DFT results

When Ru on Ti's site next to a vacancy of Ti in alpha-Ti in P63/mmc (in the lowest form on its migration path) is calculated with r2SCAN meta-GGA (remark: a rival form or path lies close; the same calculation in PBEsol missed its lab check), the lowest principal value of the elastic dipole (positive if it expands the crystal) is -17.3 eV, the middle principal value of the elastic dipole (positive if it expands the crystal) is -12.9 eV and the highest principal value of the elastic dipole (positive if it expands the crystal) is 1.5 eV.

When Ag_4 cluster on the bare TiN(111) surface with Ti as the outermost layer (unreacted adsorbed state) is calculated with RPBE (remark: the same calculation in r2SCAN+rVV10 missed its lab check; a larger cell may hold a lower, longer shape; the program warned about an electronic state; the slab's magnetism may be an artefact), the energy of the heaped or upright form less the flat-lying form is 0.98 eV.

When a Si3≡Si• dangling bond near the HfSiO4/Si(001) interface (0.6 Å into the Si from interface 1, the upper (001) face of Si against HfSiO4, total charge 0, reaction: Si• + HF → Si-F + H) is calculated with r2SCAN+rVV10 (remark: one path at one site in one model; the released atom ends up bonded, not free; more than one step, with one saddle converged; not checked against measurements), the forward barrier is 1.28 eV and the reverse barrier is 0.51 eV.

We ran PBEsol on HSE06 geometries on Ga-site Ir (Ir_Ga) in IGZO in P2/m (Ga and Zn ordered in rows, charge +1, spin 1/2, about Cs symmetry, nucleus: O with 1 Ir at 1.89 Å, 2 Zn at 2.05 to 2.07 Å and 1 Ga at 2.23 Å, 1.89 Å from the atom with the most spin) and found that its isotropic ¹⁷O hyperfine coupling a is -7.35 MHz, its axial ¹⁷O hyperfine coupling b (A∥ = a + 2b) is -21.4 MHz, its quadrupole coupling eQVzz/h of ¹⁷O is -7.83 MHz and its net spin on the atom (in its Voronoi cell) is 0.129 electrons.

We ran PBEsol ΔSCF on HSE06 geometries on a Zr atom (bonded to 6 O at 2.01 to 2.45 Å; 2.2 Å from the defect's centre; 2.8 Å into the amorphous ZrO2 from the interface) at an O vacancy (charge 0; 1.7 Å into the amorphous ZrO2 from the interface) in a stack of ZrO2 on Al2O3 (both amorphous) (remark: atoms' shifts narrowly missed their lab check; one small model of the interface) and found that its core-level Zr 3d binding-energy shift (relative to the same atom without the defect) is -0.54 eV, its initial-state part of the Zr 3d shift (relative to the same atom without the defect) is -0.10 eV and its final-state (screening) part of the Zr 3d shift (relative to the same atom without the defect) is -0.44 eV.

When the gas-phase ion-pair formation e⁻ + BBr3(NCMe) → BBr3⁻ + MeCN⁺ + e⁻ (NCMe: acetonitrile) is calculated with ωB97M-V//ωB97X-D3(BJ) (remark: not checked against measurements), the thermochemical threshold energy at 0 K is 11.53 eV.

When Ti-site Cu (Cu_Ti) in rutile titanium dioxide in P4_2/mnm (charge -1, spin 1, about D2h symmetry) is calculated with r2SCAN on HSE06 geometries, the net spin on all the Cu atoms is 1.01 electrons, the net spin on all the O atoms is 0.95 electrons and the net spin on all the Ti atoms is 0.04 electrons.

We ran ωB97X-D3(BJ) on the product complex of the gas-phase silylation Ta((CH3)3CN)(N(CH3)2)3 + Si2H6 → Ta((CH3)3CN)(N(CH3)2)2(SiH3) + SiH3N(CH3)2 (S = 0) and found that its entropy at 298 K and 1 bar relative to the separated reactants is -189.2 J/(mol K) and its total Hirshfeld charge on the first reactant's atoms is 0.11 e.

We ran r2SCAN on r2SCAN+rVV10 geometries on a free-standing (-111) slab of monoclinic (P21/c) ZrO2 with 6 cation layers (adsorbate-free, 2 Gd substituted for Zr and 1 O removed per 44 Å² cell, Gd one cation layer below the outermost) (remark: not checked against measurements) and found that its solution energy (taking up bixbyite Gd2O3 and giving off monoclinic ZrO2) is 0.385 eV per Gd and its change on doping in the vacuum-level step (face near the dopants minus far face) is -0.07 eV.

We ran rev-vdW-DF2 on outward diffusion of H at the Si-terminated PtSi(011) surface (axes b < a < c, 1.3 H atoms/nm², from its most stable site up to 2.37 Å deep to that on the surface) (remark: not checked against measurements; a host atom moved far off its site) and found that its overall barrier (without zero-point energy) is 0.44 eV, its zero-point correction to the barrier is -0.06 eV and its rate prefactor (300 °C) is 1.3e+13 s⁻¹.

When Ti in an interstitial position (Ti_i) in alpha-tin monoxide (chemical potentials referenced to the elemental phases) is calculated with rev-vdW-DF2 with HSE06 band edges (remark: an unsure finite-size correction; a lower state may be missing; not checked against measurements), the formation energy with Fermi level in mid gap is 0.39 eV and the most stable charge with Fermi level in mid gap is 1 e.

When loss of Cl⁺ from gas-phase LaCl3⁺ leaving neutral LaCl2 is calculated with ωB97M-V//ωB97X-D3(BJ) (remark: not checked against measurements), the dissociation energy at 0 K is 8.25 eV.

When Al(OEt)3 adsorbed on hydroxylated α-Al2O3(0001), with 15.3 bridging OH per nm² (adsorbed without dissociation, 0.73/nm²) is calculated with r2SCAN+rVV10, the shortest bond from adsorbate Al to surface O is 1.82 Å, the shortest hydrogen bond (O-H···O, from the surface's H to the acceptor) is 1.81 Å and the largest change in Al-O bond length on adsorption is 0.064 Å.

When a Ga atom (bonded to 4 N at 1.95 to 1.96 Å; 3.4 Å from the defect's centre; 4.2 Å into the Al0.25Ga0.75N from the interface at the Ga face (0001) of GaN) at interstitial H (charge +1; 5.4 Å into the Al0.25Ga0.75N from the interface at the Ga face (0001) of GaN) in a stack of pseudomorphic Al0.25Ga0.75N on GaN(0001) is calculated with HSE06 ΔSCF (remark: atoms' shifts narrowly missed their lab check; one small model of the interface; the alloy is an ordered stand-in; includes this model's interface dipole), the core-level Ga 2p binding-energy shift (relative to the mean line inside the GaN without the defect) is 0.48 eV.

We ran HISS on F in an interstitial position (F_i) in monoclinic hafnium oxide (N↑ − N↓ equivalent to 2 μB at q = +1 and 1 μB at q = 0, higher-lying local minimum at q = 0) (remark: the same atoms are lower as another defect; the host also self-traps holes; such values missed their lab check) and found that its vertical photoionization energy (hole release from charge +1) is 2.84 eV.

When an O atom (bonded to 3 In and 1 Ga; 2.81 Å from the defect) at an O vacancy holding one H (charge +1; as H on metal; the missing O was bonded to 2 In and 2 Zn; nearest metals Zn at 1.8 Å, In at 2.2 Å, Zn at 2.6 Å, In at 3.1 Å and Ga at 3.1 Å) in amorphous indium gallium zinc oxide with an atomic ratio of In:Ga:Zn = 3:1:1 is calculated with r2SCAN meta-GGA (remark: not checked against measurements; a learned potential made the glass; without the cell's charged background, about 0.2 eV higher per unit of positive charge; with the core hole its sign may differ), the initial-state O 1s binding-energy shift (relative to its element's mean in the defect-free film) is 0.71 eV and the initial-state O 1s binding-energy shift (relative to the same atom without the defect) is 0.02 eV.